Relaxed structures from a DFT study of Si on Ga's site next to a vacancy of Ga in GaAs (F-43m)

They can include metastable forms, forms that only their symmetry keeps from distorting, and reference structures, such as a clean host or a free molecule. Many lattices were held, and may come from another functional. Learned potentials proposed many of the starting structures, and made any amorphous part.

A supercell with the defect (108 As, 106 Ga and 1 Si atoms, net moment 2 μB), relaxed in HSE06:
215
Lattice="0 0 -17.0037 17.0042 0 0 0 -17.0043 0" pbc="T T T"
Ga 14.199 -14.194 -16.994
Ga 17.001 -5.671 -17.001
As 1.367 -15.643 -15.632
As 7.067 -15.593 -15.603
As 12.749 -15.588 -15.593
As 4.229 -12.788 -15.608
As 9.912 -12.76 -15.597
As 15.589 -12.749 -15.591
As 1.417 -9.923 -15.595
As 7.075 -9.93 -15.594
As 12.751 -9.923 -15.59
As 4.249 -7.083 -15.591
As 9.92 -7.084 -15.59
As 15.584 -7.091 -15.588
As 1.416 -4.264 -15.582
As 7.082 -4.25 -15.589
As 12.765 -4.239 -15.587
As 4.244 -1.438 -15.596
As 9.916 -1.418 -15.59
As 15.619 -1.384 -15.614
Ga 14.172 -16.98 -14.171
Ga 5.661 -14.177 -14.18
Ga 11.331 -14.168 -14.173
Ga 16.978 -14.185 -14.18
Ga 2.827 -11.35 -14.184
Ga 8.499 -11.338 -14.176
Ga 14.167 -11.336 -14.169
Ga 0 -8.508 -14.173
Ga 5.664 -8.504 -14.177
Ga 11.335 -8.503 -14.173
Ga 2.836 -5.674 -14.166
Ga 8.5 -5.669 -14.173
Ga 14.171 -5.67 -14.172
Ga 0.023 -2.839 -14.172
Ga 5.666 -2.836 -14.17
Ga 11.334 -2.832 -14.173
Ga 2.834 -0.031 -14.183
Ga 8.493 -0.002 -14.179
As 4.233 -15.59 -12.77
As 9.917 -15.591 -12.76
As 1.413 -12.773 -12.771
As 7.081 -12.757 -12.762
As 12.75 -12.755 -12.754
As 4.247 -9.926 -12.764
As 9.917 -9.921 -12.756
As 15.587 -9.922 -12.754
As 1.415 -7.089 -12.753
As 7.083 -7.087 -12.756
As 12.753 -7.086 -12.753
As 4.252 -4.254 -12.753
As 9.918 -4.251 -12.755
As 15.583 -4.241 -12.76
As 7.084 -1.418 -12.756
As 12.763 -1.418 -12.763
As 15.584 -15.588 -12.74
As 1.417 -1.42 -12.746
Ga 11.345 -17 -11.338
Ga 2.83 -14.175 -11.336
Ga 8.503 -14.171 -11.341
Ga 14.164 -14.166 -11.327
Ga -0.001 -11.347 -11.342
Ga 5.666 -11.337 -11.342
Ga 11.335 -11.335 -11.335
Ga 2.829 -8.509 -11.335
Ga 8.501 -8.502 -11.337
Ga 14.172 -8.502 -11.334
Ga 0.002 -5.664 -11.338
Ga 5.668 -5.67 -11.335
Ga 11.337 -5.667 -11.334
Ga 2.839 -2.84 -11.331
Ga 8.503 -2.832 -11.334
Ga 14.171 -2.831 -11.331
Ga 0.004 -0.001 -11.325
Ga 5.662 -0.002 -11.346
As 1.418 -15.587 -9.914
As 7.081 -15.586 -9.927
As 12.763 -15.593 -9.908
As 4.249 -12.75 -9.928
As 9.921 -12.755 -9.919
As 15.588 -12.755 -9.917
As 1.415 -9.927 -9.918
As 7.084 -9.919 -9.922
As 12.754 -9.92 -9.917
As 4.249 -7.085 -9.918
As 9.919 -7.084 -9.918
As 15.589 -7.082 -9.918
As 7.085 -4.25 -9.917
As 1.416 -4.249 -9.915
As 12.753 -4.25 -9.912
As 4.25 -1.415 -9.922
As 9.924 -1.417 -9.919
As 15.587 -1.417 -9.916
Ga 8.503 -16.998 -8.502
Ga 14.192 -17 -8.48
Ga -0.001 -14.17 -8.492
Ga 5.665 -14.167 -8.508
Ga 11.343 -14.17 -8.498
Ga 2.832 -11.343 -8.496
Ga 8.504 -11.336 -8.503
Ga 14.174 -11.336 -8.497
Ga 0.002 -8.502 -8.492
Ga 5.667 -8.501 -8.501
Ga 11.339 -8.501 -8.5
Ga 2.83 -5.666 -8.494
Ga 8.503 -5.665 -8.499
Ga 14.175 -5.665 -8.495
Ga 0.005 -2.825 -8.494
Ga 5.664 -2.83 -8.501
Ga 11.341 -2.828 -8.493
Ga 2.842 0 -8.493
As 4.237 -15.558 -7.092
As 9.929 -15.588 -7.079
As 15.62 -15.597 -7.059
As 1.421 -12.761 -7.082
As 7.085 -12.751 -7.089
As 12.763 -12.758 -7.077
As 4.25 -9.916 -7.087
As 9.923 -9.92 -7.083
As 15.591 -9.927 -7.073
As 1.413 -7.074 -7.07
As 7.084 -7.081 -7.082
As 12.755 -7.084 -7.081
As 4.248 -4.239 -7.075
As 9.917 -4.246 -7.079
As 15.593 -4.245 -7.08
As 1.407 -1.4 -7.08
As 7.076 -1.412 -7.081
As 12.765 -1.415 -7.075
Ga 5.648 -16.969 -5.679
Ga 8.507 -14.165 -5.672
Ga 14.195 -14.176 -5.665
Ga 0.004 -11.36 -5.658
Ga 5.663 -11.337 -5.67
Ga 11.346 -11.336 -5.666
Ga 2.832 -8.502 -5.664
Ga 8.505 -8.5 -5.667
Ga 14.176 -8.503 -5.663
Ga 5.663 -5.663 -5.664
Ga 11.341 -5.663 -5.663
Ga 2.815 -2.809 -5.658
Ga 8.494 -2.827 -5.663
Ga 14.195 -2.819 -5.654
Ga 11.352 0.001 -5.654
Ga 0.1 -16.931 -5.589
Ga 2.757 -14.226 -5.623
Ga 0.007 -5.641 -5.642
As 7.086 -15.579 -4.26
As 4.234 -12.758 -4.282
As 9.927 -12.754 -4.25
As 1.417 -9.924 -4.25
As 7.084 -9.918 -4.253
As 12.763 -4.243 -4.25
As 4.238 -1.379 -4.263
As 15.633 -1.403 -4.252
As 12.782 -15.59 -4.233
As 15.632 -12.811 -4.223
As 12.771 -9.933 -4.244
As 4.246 -7.078 -4.247
As 9.921 -7.082 -4.248
As 15.592 -7.08 -4.247
As 1.408 -4.206 -4.212
As 7.066 -4.235 -4.246
As 9.918 -1.413 -4.25
As 1.673 -15.779 -4.096
Ga 0.143 -14.284 -2.902
Ga 5.63 -14.183 -2.865
Ga 11.344 -14.178 -2.835
Ga 14.201 -11.366 -2.838
Ga 2.845 -11.345 -2.841
Ga 8.495 -11.344 -2.841
Ga 0.007 -8.502 -2.835
Ga 5.667 -8.499 -2.835
Ga 11.343 -8.509 -2.836
Ga 8.494 -5.662 -2.833
Ga 14.182 -5.658 -2.833
Ga 2.834 -5.648 -2.833
Ga 5.629 -2.807 -2.823
Ga 11.335 -2.836 -2.838
Ga 8.491 0.001 -2.838
Ga 14.204 -0.03 -2.829
Ga 0.048 -2.738 -2.749
As 4.205 -15.635 -1.485
As 1.524 -1.209 -1.466
As 9.916 -15.589 -1.423
As 15.668 -15.64 -1.382
As 1.41 -12.762 -1.438
As 7.063 -12.771 -1.427
As 12.779 -12.778 -1.418
As 4.248 -9.918 -1.421
As 9.919 -9.931 -1.418
As 15.59 -9.922 -1.421
As 1.418 -7.078 -1.42
As 7.074 -7.074 -1.415
As 12.757 -7.082 -1.418
As 4.209 -4.212 -1.399
As 9.918 -4.249 -1.418
As 15.61 -4.238 -1.42
As 7.077 -1.415 -1.417
As 12.751 -1.416 -1.42
Ga 2.817 -14.211 -0.065
Ga 8.49 -14.177 -0.01
Ga 5.651 -11.352 -0.01
Ga 11.347 -11.353 -0.006
Ga 0.005 -11.342 -0.014
Ga 2.833 -8.5 -0.006
Ga 8.497 -8.503 -0.005
Ga 14.17 -8.508 -0.004
Ga 11.341 -5.663 -0.003
Ga 5.646 -5.645 -0.007
Ga 2.738 -2.776 -0.012
Ga 8.496 -2.833 -0.004
Ga 14.179 -2.835 -0.025
Si 0.038 -0.069 -0.028
Ga 5.627 -0.006 -0.026
Ga 11.33 -0.003 -0.006

A supercell with the defect (108 As, 106 Ga and 1 Si atoms), relaxed in HSE06:
215
Lattice="0 0 -17.0037 17.0042 0 0 0 -17.0043 0" pbc="T T T"
Ga 14.198 -14.194 -16.994
Ga 17.002 -5.671 -17
As 1.364 -15.647 -15.631
As 7.072 -15.592 -15.599
As 12.749 -15.588 -15.591
As 4.228 -12.794 -15.614
As 9.913 -12.759 -15.596
As 15.589 -12.749 -15.591
As 1.418 -9.924 -15.595
As 7.075 -9.931 -15.595
As 12.752 -9.923 -15.59
As 4.25 -7.083 -15.591
As 9.921 -7.085 -15.589
As 15.586 -7.091 -15.587
As 1.417 -4.265 -15.581
As 7.084 -4.251 -15.588
As 12.765 -4.241 -15.585
As 4.246 -1.439 -15.595
As 9.919 -1.419 -15.588
As 15.615 -1.386 -15.609
Ga 14.171 -16.98 -14.169
Ga 5.66 -14.178 -14.18
Ga 11.332 -14.168 -14.172
Ga 16.978 -14.185 -14.179
Ga 2.827 -11.352 -14.186
Ga 8.499 -11.338 -14.176
Ga 14.168 -11.335 -14.169
Ga 0.002 -8.508 -14.172
Ga 5.665 -8.505 -14.177
Ga 11.336 -8.504 -14.172
Ga 2.837 -5.674 -14.165
Ga 8.501 -5.67 -14.172
Ga 14.173 -5.671 -14.17
Ga 0.024 -2.84 -14.17
Ga 5.668 -2.837 -14.169
Ga 11.336 -2.833 -14.17
Ga 2.835 -0.032 -14.183
Ga 8.496 -0.003 -14.176
As 4.234 -15.591 -12.769
As 9.918 -15.59 -12.758
As 1.414 -12.773 -12.771
As 7.08 -12.757 -12.762
As 12.751 -12.754 -12.754
As 4.248 -9.928 -12.765
As 9.917 -9.921 -12.755
As 15.588 -9.921 -12.754
As 1.417 -7.089 -12.752
As 7.084 -7.088 -12.755
As 12.754 -7.086 -12.753
As 4.253 -4.254 -12.752
As 9.919 -4.251 -12.753
As 15.585 -4.241 -12.76
As 7.085 -1.418 -12.755
As 12.764 -1.419 -12.761
As 15.585 -15.588 -12.739
As 1.418 -1.42 -12.744
Ga 11.346 -17 -11.338
Ga 2.831 -14.175 -11.335
Ga 8.503 -14.171 -11.34
Ga 14.166 -14.165 -11.327
Ga 0 -11.345 -11.342
Ga 5.666 -11.337 -11.341
Ga 11.336 -11.335 -11.335
Ga 2.83 -8.508 -11.335
Ga 8.502 -8.502 -11.336
Ga 14.173 -8.502 -11.333
Ga 0.003 -5.663 -11.337
Ga 5.668 -5.67 -11.333
Ga 11.338 -5.667 -11.333
Ga 2.841 -2.84 -11.33
Ga 8.504 -2.832 -11.333
Ga 14.173 -2.831 -11.33
Ga 0.006 0 -11.324
Ga 5.663 -0.001 -11.345
As 1.42 -15.586 -9.913
As 7.082 -15.585 -9.927
As 12.762 -15.591 -9.91
As 4.25 -12.75 -9.927
As 9.921 -12.754 -9.92
As 15.588 -12.753 -9.918
As 1.416 -9.925 -9.919
As 7.084 -9.919 -9.921
As 12.755 -9.919 -9.917
As 4.25 -7.083 -9.915
As 9.92 -7.084 -9.918
As 15.59 -7.082 -9.917
As 7.085 -4.25 -9.915
As 1.416 -4.247 -9.914
As 12.755 -4.25 -9.912
As 4.251 -1.414 -9.921
As 9.926 -1.416 -9.918
As 15.588 -1.416 -9.915
Ga 8.506 -16.997 -8.502
Ga 14.189 -16.998 -8.483
Ga -0.001 -14.168 -8.492
Ga 5.665 -14.168 -8.506
Ga 11.343 -14.169 -8.5
Ga 2.833 -11.342 -8.497
Ga 8.504 -11.335 -8.502
Ga 14.175 -11.335 -8.497
Ga 0.003 -8.501 -8.493
Ga 5.668 -8.501 -8.499
Ga 11.339 -8.5 -8.499
Ga 2.829 -5.663 -8.491
Ga 8.504 -5.665 -8.498
Ga 14.176 -5.665 -8.494
Ga 0.005 -2.824 -8.492
Ga 5.665 -2.828 -8.499
Ga 11.342 -2.828 -8.492
Ga 2.843 0.001 -8.492
As 4.238 -15.557 -7.09
As 9.931 -15.587 -7.08
As 15.614 -15.594 -7.064
As 1.421 -12.758 -7.084
As 7.087 -12.75 -7.089
As 12.762 -12.756 -7.079
As 4.25 -9.916 -7.086
As 9.923 -9.918 -7.083
As 15.592 -9.925 -7.073
As 1.414 -7.073 -7.068
As 7.084 -7.08 -7.081
As 12.756 -7.084 -7.081
As 4.248 -4.233 -7.069
As 9.919 -4.247 -7.079
As 15.593 -4.244 -7.078
As 1.404 -1.394 -7.078
As 7.08 -1.413 -7.083
As 12.766 -1.415 -7.076
Ga 5.654 -16.968 -5.681
Ga 11.354 -17.003 -5.655
Ga 8.511 -14.163 -5.674
Ga 14.192 -14.173 -5.667
Ga 0.003 -11.359 -5.658
Ga 5.664 -11.339 -5.669
Ga 11.346 -11.334 -5.667
Ga 2.833 -8.502 -5.663
Ga 8.505 -8.5 -5.666
Ga 14.177 -8.502 -5.663
Ga 5.663 -5.662 -5.662
Ga 11.342 -5.663 -5.663
Ga 2.804 -2.803 -5.653
Ga 8.497 -2.827 -5.662
Ga 14.195 -2.819 -5.653
Ga 0.091 -16.92 -5.591
Ga 2.751 -14.226 -5.624
Ga 0.007 -5.641 -5.642
As 7.093 -15.578 -4.262
As 4.233 -12.76 -4.283
As 9.929 -12.753 -4.25
As 1.418 -9.925 -4.25
As 7.084 -9.918 -4.253
As 4.255 -1.385 -4.263
As 15.632 -1.402 -4.253
As 12.782 -15.59 -4.233
As 15.625 -12.805 -4.225
As 12.77 -9.93 -4.244
As 4.246 -7.078 -4.245
As 9.921 -7.082 -4.248
As 15.593 -7.08 -4.246
As 1.406 -4.206 -4.208
As 7.071 -4.237 -4.246
As 12.763 -4.244 -4.25
As 9.921 -1.413 -4.249
As 1.661 -15.775 -4.1
Ga 0.133 -14.281 -2.912
Ga 5.635 -14.183 -2.869
Ga 11.346 -14.177 -2.835
Ga 14.199 -11.362 -2.838
Ga 2.846 -11.347 -2.842
Ga 8.496 -11.344 -2.841
Ga 0.009 -8.502 -2.834
Ga 5.668 -8.499 -2.834
Ga 11.343 -8.509 -2.835
Ga 8.497 -5.664 -2.831
Ga 14.181 -5.66 -2.832
Ga 2.835 -5.647 -2.831
Ga 5.638 -2.811 -2.82
Ga 11.336 -2.837 -2.837
Ga 8.495 0.001 -2.838
Ga 14.203 -0.031 -2.828
Ga 0.041 -2.739 -2.746
As 4.224 -15.637 -1.477
As 1.515 -1.212 -1.46
As 9.918 -15.589 -1.422
As 15.664 -15.638 -1.381
As 1.407 -12.764 -1.443
As 7.066 -12.771 -1.426
As 12.779 -12.776 -1.418
As 4.249 -9.919 -1.421
As 9.92 -9.93 -1.417
As 15.591 -9.922 -1.421
As 1.419 -7.078 -1.419
As 7.075 -7.074 -1.414
As 12.758 -7.084 -1.417
As 9.92 -4.25 -1.416
As 4.211 -4.212 -1.398
As 15.608 -4.24 -1.419
As 7.085 -1.417 -1.415
As 12.752 -1.417 -1.419
Ga 2.807 -14.218 -0.07
Ga 8.493 -14.177 -0.01
Ga 5.65 -11.353 -0.011
Ga 11.347 -11.352 -0.005
Ga 0.007 -11.344 -0.015
Ga 2.834 -8.5 -0.005
Ga 8.497 -8.504 -0.004
Ga 14.172 -8.508 -0.003
Ga 11.343 -5.665 -0.002
Ga 5.647 -5.645 -0.006
Ga 2.738 -2.776 -0.01
Ga 8.501 -2.836 -0.001
Ga 14.178 -2.836 -0.023
Si 0.029 -0.071 -0.024
Ga 5.637 -0.01 -0.02
Ga 11.332 -0.003 -0.004
